First-principles data

When orthorhombic Zr₂TiC₃ (space group Immm, orthorhombic) is calculated with MS-B86bl, the ΔEf is -0.9 eV atom⁻¹.